Simulation summary

* C$_{13}$H$_{14}$Br$_2$ (P$\bar{1}$): r2SCAN+rVV10 elastic constant (C11) 16.9 GPa, elastic constant (C12) 8.6 GPa, elastic constant (C13) 3.4 GPa, elastic constant (C22) 14.4 GPa, elastic constant (C23) 5.3 GPa, elastic constant (C33) 17.5 GPa
* RuTa$_3$S$_6$ (P6$_3$22): r²SCAN elastic constant (C11) 250 GPa, elastic constant (C12) 70.5 GPa, elastic constant (C13) 61.7 GPa, elastic constant (C33) 204 GPa, elastic constant (C44) 94.5 GPa
* IrPdB (P2$_1$/m): r²SCAN elastic constant (C46) 0.2 GPa
* N2TeSe2 (C2/m): r2SCAN+rVV10 elastic constant (C46) -0.4 GPa
* TaNbSe3 (P21/m): r²SCAN elastic constant (C46) 17.8 GPa
* Ca3Y3ScS8 (R-3m): r²SCAN elastic constant (C11) 133 GPa, elastic constant (C12) 35.8 GPa, elastic constant (C13) 44.2 GPa, elastic constant (C33) 109 GPa, elastic constant (C44) 54.2 GPa, elastic constant (C14) -16.1 GPa
* WNi (P2$_1$/m): r²SCAN elastic constant (C44) 122 GPa, elastic constant (C55) 64.5 GPa, elastic constant (C66) 94.3 GPa, elastic constant (C15) -17.7 GPa, elastic constant (C25) -61.5 GPa, elastic constant (C35) 64.8 GPa
* ZrMnAu$_6$ (C2/m): r²SCAN elastic constant (C46) 6.8 GPa
* HfSe$_3$ (Cmcm): r2SCAN+rVV10 (remark: elastically unstable) elastic constant (C11) 104 GPa, elastic constant (C12) 7.1 GPa, elastic constant (C13) 18.1 GPa, elastic constant (C22) 47.9 GPa, elastic constant (C23) 14.9 GPa, elastic constant (C33) 139 GPa
* Mn$_5$Sn (Cmmm): r²SCAN elastic constant (C44) 66.5 GPa, elastic constant (C55) 74.8 GPa, elastic constant (C66) 64.1 GPa
* SrCrVO$_5$ (C2/c): r2SCAN+U (remark: elastically unstable) elastic constant (C46) 24.6 GPa
* La$_3$NiRh$_2$InSn$_2$ (Amm2): r²SCAN elastic constant (C44) 30.3 GPa, elastic constant (C55) 45.0 GPa, elastic constant (C66) 42.1 GPa
* SrMgAg (Pnma): r²SCAN elastic constant (C11) 56.8 GPa, elastic constant (C12) 27.8 GPa, elastic constant (C13) 21.1 GPa, elastic constant (C22) 49.9 GPa, elastic constant (C23) 31.9 GPa, elastic constant (C33) 45.5 GPa
* SrCuSbTe$_3$ (P2$_1$/m): r2SCAN+rVV10 elastic constant (C11) 48.0 GPa, elastic constant (C12) 27.6 GPa, elastic constant (C13) 29.1 GPa, elastic constant (C22) 85.4 GPa, elastic constant (C23) 17.7 GPa, elastic constant (C33) 66.0 GPa
* Nb6VW2 (C2/m): r²SCAN elastic constant (C44) 23.5 GPa, elastic constant (C55) 41.0 GPa, elastic constant (C66) 29.4 GPa, elastic constant (C15) 19.2 GPa, elastic constant (C25) 4.4 GPa, elastic constant (C35) -23.7 GPa
* Ca$_2$Mn$_2$N$_3$ (C2/m): r²SCAN elastic constant (C11) 198 GPa, elastic constant (C12) 51.3 GPa, elastic constant (C13) 61.5 GPa, elastic constant (C22) 207 GPa, elastic constant (C23) 62.6 GPa, elastic constant (C33) 224 GPa
* Bi4MgO8 (P1): r²SCAN elastic constant (C24) -29.3 GPa, elastic constant (C25) -7.0 GPa, elastic constant (C26) 1.8 GPa, elastic constant (C34) 1.2 GPa, elastic constant (C35) -6.3 GPa, elastic constant (C36) 6.0 GPa
* LaPtIn2 (Cmcm): r²SCAN elastic constant (C11) 140 GPa, elastic constant (C12) 70.2 GPa, elastic constant (C13) 89.6 GPa, elastic constant (C22) 112 GPa, elastic constant (C23) 54.9 GPa, elastic constant (C33) 109 GPa
* CaO$_3$ (Aea2): r²SCAN elastic constant (C11) 97.3 GPa, elastic constant (C12) 81.8 GPa, elastic constant (C13) 54.6 GPa, elastic constant (C22) 128 GPa, elastic constant (C23) 67.2 GPa, elastic constant (C33) 114 GPa
* Ba$_2$GeS$_5$ (Cm): r2SCAN+rVV10 elastic constant (C11) 56.1 GPa, elastic constant (C12) 25.1 GPa, elastic constant (C13) 25.5 GPa, elastic constant (C22) 79.6 GPa, elastic constant (C23) 13.9 GPa, elastic constant (C33) 64.4 GPa
* Zn$_2$Sn$_2$As$_3$P (C2): r2SCAN+rVV10 elastic constant (C11) 117 GPa, elastic constant (C12) 50.8 GPa, elastic constant (C13) 35.5 GPa, elastic constant (C22) 100 GPa, elastic constant (C23) 51.4 GPa, elastic constant (C33) 116 GPa
* CH2ClF (P21): r2SCAN+rVV10 elastic constant (C11) 21.1 GPa, elastic constant (C12) 3.8 GPa, elastic constant (C13) 8.9 GPa, elastic constant (C22) 14.9 GPa, elastic constant (C23) 6.6 GPa, elastic constant (C33) 14.0 GPa
* KHg2-type SrAl$_2$: r²SCAN elastic constant (C44) 38.1 GPa, elastic constant (C55) 49.9 GPa, elastic constant (C66) 38.4 GPa
* CoRe$_2$O$_8$·4H$_2$O (P$\bar{1}$): r2SCAN+U+rVV10 elastic constant (C11) 40.8 GPa, elastic constant (C12) 20.6 GPa, elastic constant (C13) 22.2 GPa, elastic constant (C22) 28.1 GPa, elastic constant (C23) 15.7 GPa, elastic constant (C33) 41.3 GPa